Heusler Rh2CuSn [Fm-3m] by DFT (r2SCAN) -> single-axis rms displacement u_rms (Rh, 0 K) 0.035 angstrom, single-axis rms displacement u_rms (Cu, 0 K) 0.042 angstrom, single-axis rms displacement u_rms (Sn, 0 K) 0.033 angstrom
Be1 P2 Si1 [I-42d] by DFT (r2SCAN) -> single-axis rms displacement u_rms (Be, 0 K) 0.065 angstrom, single-axis rms displacement u_rms (Si, 0 K) 0.046 angstrom, single-axis rms displacement u_rms (P, 0 K) 0.046 angstrom
Mg1 O6 Pt1 Te1 [P-31c] by DFT (r2SCAN) -> single-axis rms displacement u_rms (Mg, 0 K) 0.053 angstrom, single-axis rms displacement u_rms (Pt, 0 K) 0.025 angstrom, single-axis rms displacement u_rms (Te, 0 K) 0.028 angstrom, single-axis rms displacement u_rms (O, 0 K) 0.051 angstrom
C4H4CuN4O6 [Pmna] by r2SCAN+rVV10 -> single-axis rms displacement u_rms (Cu, 0 K) 0.047 angstrom, single-axis rms displacement u_rms (C, 0 K) 0.066 angstrom, single-axis rms displacement u_rms (O, 0 K) 0.080 angstrom, single-axis rms displacement u_rms (N, 0 K) 0.062 angstrom, single-axis rms displacement u_rms (H, 0 K) 0.138 angstrom
Sb8 Te9 [R-3m] by r2SCAN+rVV10 -> single-axis rms displacement u_rms (Sb, 0 K) 0.044 angstrom, single-axis rms displacement u_rms (Te, 0 K) 0.041 angstrom
barium lanthanum selenide Ba2La2Se5 [Cmce] by r2SCAN+rVV10 -> single-axis rms displacement u_rms (Ba, 0 K) 0.040 angstrom, single-axis rms displacement u_rms (La, 0 K) 0.037 angstrom, single-axis rms displacement u_rms (Se, 0 K) 0.045 angstrom
Ba1 Ca1 O12 P4 [P21/c] by DFT (r2SCAN) -> single-axis rms displacement u_rms (Ba, 0 K) 0.039 angstrom, single-axis rms displacement u_rms (Ca, 0 K) 0.048 angstrom, single-axis rms displacement u_rms (P, 0 K) 0.043 angstrom, single-axis rms displacement u_rms (O, 0 K) 0.063 angstrom
Ba1 F1 Se1 [C2/m] by r2SCAN+rVV10 -> single-axis rms displacement u_rms (Ba, 0 K) 0.039 angstrom, single-axis rms displacement u_rms (Se, 0 K) 0.048 angstrom, single-axis rms displacement u_rms (F, 0 K) 0.067 angstrom
In(TeO3)F [P21/c] by r2SCAN+rVV10 -> single-axis rms displacement u_rms (In, 0 K) 0.035 angstrom, single-axis rms displacement u_rms (Te, 0 K) 0.034 angstrom, single-axis rms displacement u_rms (O, 0 K) 0.059 angstrom, single-axis rms displacement u_rms (F, 0 K) 0.069 angstrom
indium nitride InN [F-43m] by DFT (r2SCAN) -> single-axis rms displacement u_rms (In, 0 K) 0.035 angstrom, single-axis rms displacement u_rms (N, 0 K) 0.053 angstrom
LaAg2O4 [C2/c] by DFT (r2SCAN) -> single-axis rms displacement u_rms (Ag, 0 K) 0.035 angstrom, single-axis rms displacement u_rms (La, 0 K) 0.033 angstrom, single-axis rms displacement u_rms (O, 0 K) 0.058 angstrom
As1 Li1 O4 Rb2 [Cmc21] by DFT (r2SCAN) -> single-axis rms displacement u_rms (Rb, 0 K) 0.052 angstrom, single-axis rms displacement u_rms (Li, 0 K) 0.081 angstrom, single-axis rms displacement u_rms (As, 0 K) 0.040 angstrom, single-axis rms displacement u_rms (O, 0 K) 0.069 angstrom
calcium silver antimonide CaAgSb [P63mc] by r2SCAN+rVV10 -> single-axis rms displacement u_rms (Ca, 0 K) 0.054 angstrom, single-axis rms displacement u_rms (Ag, 0 K) 0.048 angstrom, single-axis rms displacement u_rms (Sb, 0 K) 0.038 angstrom
infinite-layer SrCuO2 [P4/mmm] by DFT (r2SCAN) -> single-axis rms displacement u_rms (Sr, 0 K) 0.037 angstrom, single-axis rms displacement u_rms (Cu, 0 K) 0.039 angstrom, single-axis rms displacement u_rms (O, 0 K) 0.059 angstrom
O24 P6 Ta3 W1 [R3] by r2SCAN+U -> single-axis rms displacement u_rms (Ta, 0 K) 0.027 angstrom, single-axis rms displacement u_rms (W, 0 K) 0.029 angstrom, single-axis rms displacement u_rms (P, 0 K) 0.039 angstrom, single-axis rms displacement u_rms (O, 0 K) 0.061 angstrom
calcium phosphide Ca3P2 [Ia-3] by r2SCAN+rVV10 -> single-axis rms displacement u_rms (Ca, 0 K) 0.053 angstrom, single-axis rms displacement u_rms (P, 0 K) 0.055 angstrom
soda niter (NaNO3) by DFT (r2SCAN) -> single-axis rms displacement u_rms (Na, 0 K) 0.069 angstrom, single-axis rms displacement u_rms (N, 0 K) 0.060 angstrom, single-axis rms displacement u_rms (O, 0 K) 0.076 angstrom
chromium niobium sulfide CrNb4S8 [P63/mmc] by DFT (r2SCAN) -> single-axis rms displacement u_rms (Cr, 0 K) 0.041 angstrom, single-axis rms displacement u_rms (Nb, 0 K) 0.033 angstrom, single-axis rms displacement u_rms (S, 0 K) 0.045 angstrom
Mn1 Nd4 O1 Se6 [P63mc] by DFT (r2SCAN) -> single-axis rms displacement u_rms (Nd, 0 K) 0.039 angstrom, single-axis rms displacement u_rms (Mn, 0 K) 0.053 angstrom, single-axis rms displacement u_rms (O, 0 K) 0.056 angstrom, single-axis rms displacement u_rms (Se, 0 K) 0.044 angstrom
magnesium tungsten oxide Mg4W2O9 [C2/c] by r2SCAN+U -> single-axis rms displacement u_rms (Mg, 0 K) 0.050 angstrom, single-axis rms displacement u_rms (W, 0 K) 0.027 angstrom, single-axis rms displacement u_rms (O, 0 K) 0.053 angstrom
barium niobium oxide Ba2Nb5O9 [P4/mmm] by DFT (r2SCAN) -> single-axis rms displacement u_rms (Ba, 0 K) 0.036 angstrom, single-axis rms displacement u_rms (Nb, 0 K) 0.031 angstrom, single-axis rms displacement u_rms (O, 0 K) 0.055 angstrom
magnesium zinc oxide MgZnO2 [P3m1] by DFT (r2SCAN) -> single-axis rms displacement u_rms (Mg, 0 K) 0.050 angstrom, single-axis rms displacement u_rms (Zn, 0 K) 0.042 angstrom, single-axis rms displacement u_rms (O, 0 K) 0.054 angstrom
wurtzite-derived Zn2PN3 by DFT (r2SCAN) -> single-axis rms displacement u_rms (Zn, 0 K) 0.040 angstrom, single-axis rms displacement u_rms (P, 0 K) 0.036 angstrom, single-axis rms displacement u_rms (N, 0 K) 0.049 angstrom
Ca1 Co1 O6 Te1 [C2] by r2SCAN+U -> single-axis rms displacement u_rms (Ca, 0 K) 0.048 angstrom, single-axis rms displacement u_rms (Co, 0 K) 0.034 angstrom, single-axis rms displacement u_rms (Te, 0 K) 0.029 angstrom, single-axis rms displacement u_rms (O, 0 K) 0.054 angstrom
MgSbF5 [P21/c] by DFT (r2SCAN) -> single-axis rms displacement u_rms (Mg, 0 K) 0.052 angstrom, single-axis rms displacement u_rms (Sb, 0 K) 0.036 angstrom, single-axis rms displacement u_rms (F, 0 K) 0.068 angstrom
strontium rhodium iridium oxide Sr2RhIrO8 [P-1] by DFT (r2SCAN) -> single-axis rms displacement u_rms (Sr, 0 K) 0.041 angstrom, single-axis rms displacement u_rms (Rh, 0 K) 0.032 angstrom, single-axis rms displacement u_rms (Ir, 0 K) 0.028 angstrom, single-axis rms displacement u_rms (O, 0 K) 0.059 angstrom
ZrTe3 [P21/m] by r2SCAN+rVV10 -> single-axis rms displacement u_rms (Zr, 0 K) 0.038 angstrom, single-axis rms displacement u_rms (Te, 0 K) 0.039 angstrom
silver zinc aluminum selenide AgZn2AlSe4 [I-42m] by DFT (r2SCAN) -> single-axis rms displacement u_rms (Ag, 0 K) 0.052 angstrom, single-axis rms displacement u_rms (Zn, 0 K) 0.050 angstrom, single-axis rms displacement u_rms (Al, 0 K) 0.052 angstrom, single-axis rms displacement u_rms (Se, 0 K) 0.043 angstrom
Ba2 Cl2 Co1 O6 Se2 [Pnnm] by r2SCAN+U -> single-axis rms displacement u_rms (Ba, 0 K) 0.040 angstrom, single-axis rms displacement u_rms (Co, 0 K) 0.044 angstrom, single-axis rms displacement u_rms (Se, 0 K) 0.040 angstrom, single-axis rms displacement u_rms (Cl, 0 K) 0.061 angstrom, single-axis rms displacement u_rms (O, 0 K) 0.064 angstrom
zircon-type SmAsO4 by DFT (r2SCAN) -> single-axis rms displacement u_rms (Sm, 0 K) 0.031 angstrom, single-axis rms displacement u_rms (As, 0 K) 0.034 angstrom, single-axis rms displacement u_rms (O, 0 K) 0.059 angstrom
rhodium arsenide RhAs2 [P21/c] by DFT (r2SCAN) -> single-axis rms displacement u_rms (Rh, 0 K) 0.031 angstrom, single-axis rms displacement u_rms (As, 0 K) 0.036 angstrom
Ba2CaCr2O6 [I4/mmm] by r2SCAN+U -> single-axis rms displacement u_rms (Ba, 0 K) 0.034 angstrom, single-axis rms displacement u_rms (Ca, 0 K) 0.047 angstrom, single-axis rms displacement u_rms (Cr, 0 K) 0.037 angstrom, single-axis rms displacement u_rms (O, 0 K) 0.058 angstrom